Calculated properties

When Be4CdTe5 (space group No. 82) is calculated with the study of doping limits (r2SCAN+rVV10, against HSE06's band edges), the p-type doping limit above the valence-band top is -0.71 eV, the n-type doping limit below the conduction-band bottom is 0.90 eV and the lower doping limit is -0.71 eV.

We ran PBEsol on the (11-22) surface plane of Rh3Ni3MgP4 (space group No. 187) (ISPIN = 1) and found that its surface energy is 1.5 J/m2.